Computed values

[r²SCAN] K₂TaTe₃O₁₂ in R3̄m, No. 166: absorptive part of the interband relative permittivity at 0.5 eV = 0.00, absorptive part of the interband relative permittivity at 0.75 eV = 0.36, absorptive part of the interband relative permittivity at 1 eV = 1.8, absorptive part of the interband relative permittivity at 1.25 eV = 3.1, absorptive part of the interband relative permittivity at 1.5 eV = 1.7, absorptive part of the interband relative permittivity at 2 eV = 0.60
[HSE] Li3CuO2F2 in Cmmm: calculated Eg = 2.98 eV
[r²SCAN] Sc5In4Al in P4/mmm: average Bader volume per Sc atom = 13.6 Å3, average Bader volume per In atom = 30.2 Å3, average Bader volume per Al atom = 27.6 Å3
[r²SCAN] Mg₄Pt₂GaAl in P6̄m2, No. 187 (remark: metallic, and in good metals electrons carry most of the heat): bulk modulus divided by modulus of rigidity = 1.77, longitudinal wave velocity = 4.99 km/s, sound velocity vT (shear mode) = 2.83 km/s, average acoustic velocity = 3.14 km/s, Debye temperature (ΘD) = 359 K, minimum lattice thermal conductivity = 0.87 W/(m K)
[r2SCAN+rVV10] C₂₄H₄₀CoN₂Si₂ in P1̄, No. 2: effective valence band density of states (300 K) = 6.5e+20 cm^-3, separation of the two highest valence bands in the VBM spin channel = 1.34 eV, energy spacing ΔE between the α- and β-spin valence-band tops = 1.21 eV
[r2SCAN+U+rVV10] K₃TiCl₆ in P2₁/c, No. 14: average Bader volume per K atom = 21.0 Å3, average Bader volume per Ti atom = 9.5 Å3, average Bader volume per Cl atom = 31.9 Å3
[r²SCAN] Ti₃Ta₂Al₃ in Immm, No. 71: density of electronic states at εF = 0.70 per eV per atom
[r²SCAN] Bi₂(SO₄)₃ in C2/c, No. 15: electron mass 8° off the a-axis = 0.74 m_e, effective electron mass in the b direction = 1.1 m_e, me* (8° from c*) = 3.1 m_e
[r2SCAN+rVV10] KLiScCl5 in C2/c: K 3p orbital occupancy per atom = 6.0, potassium 3p band centre (filled states only, valence band top at zero) = -11.00 eV, Sc 3d orbital occupancy per atom = 1.5, Cl 3p orbital occupancy per atom = 5.6, chlorine 3p band centre (filled states only, valence band top at zero) = -1.20 eV
[r2SCAN shifted to the HSE06 gap] Ba₂GeSi₃O₁₀ in P2₁, No. 4: direct-transition absorption onset at α = 1 × 10⁴ cm⁻¹ = 6.41 eV, calculated onset energy in excess of the band gap Eg = 0.32 eV, direct-transition absorption onset at α = 10 × 10⁴ cm⁻¹ = 7.68 eV, α_dir(589 nm) = 0.00 per μm, limiting efficiency of a 0.5-micrometre-thick solar cell based on the direct absorption spectrum = 0.0 %
[r2SCAN+rVV10 shifted to the HSE06 gap] NdTeO₃Br in P4/nmm, No. 129: n(0) = 2.55, electronic dielectric constant = 6.52, index of refraction n for 589 nm light = 3.10, long-wavelength birefringence = 0.307, birefringence at 589 nm = 0.821, direct-transition absorption onset at α = 1 × 10⁴ cm⁻¹ = 1.36 eV
[r²SCAN] Cr2FeN in Cmcm: heat of formation = -0.15 eV atom⁻¹
[r²SCAN] Pt3Cu in R-3m: ⟨ε2^inter⟩ (800–2500 nm) = 48
[r2SCAN+rVV10] Ca₈AsP₃I₄ in R3̄m, No. 166: electric field gradient (EFG) Vzz at arsenic nuclei = 3.09 ×10²¹ V/m², asymmetry parameter of the electric field gradient at As = 0.00, magnitude of the As quadrupole coupling constant = 23.2 MHz, highest nuclear quadrupole resonance frequency of arsenic = 11.6 MHz, electric field gradient (EFG) Vzz at phosphorus nuclei = 1.31 ×10²¹ V/m², asymmetry parameter of the electric field gradient at P = 0.28
[r2SCAN+rVV10] Tl₃Pu₂HfS₆ in C2/m, No. 12: Tl 6s orbital occupancy per atom = 1.8, barycentre of the filled part of the Tl 6s band referenced to the Fermi energy = -5.99 eV, Tl 6p orbital occupancy per atom = 0.9, Pu 6d orbital occupancy per atom = 1.9, Pu 5f orbital occupancy per atom = 5.5, barycentre of the filled part of the Pu 5f band referenced to the Fermi energy = -0.93 eV
[r2SCAN with spin–orbit coupling] Hf₃VGa₂N₂ in P3m1, No. 156: magnetocrystalline anisotropy energy per unit volume = -0.35 MJ/m³, E_MAE = -0.26 meV per magnetic atom
[HSE] YAcCr2O8 in F222: calculated lowest direct bandgap = 2.24 eV, calculated Eg (with SOC) = 2.12 eV
[r²SCAN] MgCoRuSn in F4̄3m, No. 216: Co 3d contribution to N(EF) in states per eV per Co atom = 0.32, Ru 4d contribution to N(EF) in states per eV per Ru atom = 0.44, Sn 5s contribution to N(EF) in states per eV per Sn atom = 0.024, Sn 5p contribution to N(EF) in states per eV per Sn atom = 0.20
[r2SCAN+rVV10] Cs2PtSe2 in Immm: 44 component of the elastic stiffness tensor in Voigt notation = 14.2 GPa, 55 component of the elastic stiffness tensor in Voigt notation = 3.9 GPa, 66 component of the elastic stiffness tensor in Voigt notation = 26.9 GPa
[r²SCAN] Cd₃(BO₃)₂ in P1̄, No. 2: B0 = 110 GPa
[r2SCAN+rVV10] CsICl₆ in C2/c, No. 15: B0 = 14 GPa
[r²SCAN] Ba₃BiO₆ in R3̄, No. 148: unscreened plasma frequency = 0.78 eV, root-mean-square Fermi velocity = 0.83 ×10⁵ m/s, figure of merit ρ0λ = 75.2 ×10⁻¹⁶ Ω m², lowest free-carrier plasma energy = 0.69 eV, largest principal plasma frequency = 0.82 eV, best-axis ρλ = 69.6 ×10⁻¹⁶ Ω m²
[r²SCAN] V₆Rh₁₂Zn in R3̄, No. 148: electric field gradient (EFG) Vzz at vanadium nuclei = 1.00 ×10²¹ V/m², asymmetry parameter of the electric field gradient at V = 0.67, magnitude of the V quadrupole coupling constant = 1.26 MHz, highest nuclear quadrupole resonance frequency of vanadium = 0.256 MHz, electric field gradient (EFG) Vzz at zinc nuclei = 0.86 ×10²¹ V/m², asymmetry parameter of the electric field gradient at Zn = 0.00
[r2SCAN+rVV10] PtBi₂Se in R3̄m, No. 166: unscreened free-electron (Drude) plasma energy = 7.29 eV, unscreened plasma energy (minimum over polarisation directions) = 7.23 eV, lowest-energy plasmon = 9.01 eV, plasmonic FOM (−Re ε/Im ε) at 633 nm = 0.37, solar-weighted absorptance of an optically thick sample = 26 %, VLT (10 nm film) = 15 %
[r2SCAN+U] Ba₈Mn₈O₂₃ in Amm2, No. 38: modulus of elasticity in shear = 45.8 GPa, Young modulus = 119 GPa, Poisson ratio (ν) = 0.30, D_calc = 5.91 g/cm3, K = 99.1 GPa, universal elastic anisotropy index = 1.8
[r2SCAN+rVV10] Rb₄Ca₃Br₁₀ in I4/mmm, No. 139: V/N = 36.5 Å³/atom
[r²SCAN] Sc5Pd6In in Immm: absorption cross section per unit volume of a small sphere in water from 400 to 700 nm = 28 μm²/μm³, absorption cross section per unit volume of a small sphere in water from 700 to 1350 nm = 6.4 μm²/μm³
[r2SCAN shifted to the HSE06 gap] Cs₂Na₁₂S₇ in P3̄, No. 147: direct-transition absorption onset at α = 1 × 10⁴ cm⁻¹ = 3.31 eV, calculated onset energy in excess of the band gap Eg = 0.47 eV, direct-transition absorption onset at α = 10 × 10⁴ cm⁻¹ = 4.28 eV, α_dir(589 nm) = 0.00 per μm, limiting efficiency of a 0.5-micrometre-thick solar cell based on the direct absorption spectrum = 2.8 %
[r2SCAN+rVV10] Nb₆SI₉ in P1̄, No. 2: average Bader volume per Nb atom = 15.7 Å3, average Bader volume per S atom = 19.1 Å3, average Bader volume per I atom = 43.4 Å3
[r²SCAN] TiCu2Zn in P4/mmm: first-neighbor distance r(Cu–Zn) = 2.53 Å, first-neighbor distance r(Ti–Cu) = 2.69 Å
[r2SCAN+U] KLiNp₂Cl₈ in P1̄, No. 2: electric field gradient (EFG) Vzz at potassium nuclei = -1.66 ×10²¹ V/m², asymmetry parameter of the electric field gradient at K = 0.22, magnitude of the K quadrupole coupling constant = 2.41 MHz, highest nuclear quadrupole resonance frequency of potassium = 1.22 MHz, electric field gradient (EFG) Vzz at lithium nuclei = 0.118 ×10²¹ V/m², asymmetry parameter of the electric field gradient at Li = 0.23
[r²SCAN] Ti₆RhP₂ in P6̄2m, No. 189: electric field gradient (EFG) Vzz at rhodium nuclei = 19.4 ×10²¹ V/m², asymmetry parameter of the electric field gradient at Rh = 0.00, electric field gradient (EFG) Vzz at phosphorus nuclei = 0.69 ×10²¹ V/m², asymmetry parameter of the electric field gradient at P = 0.00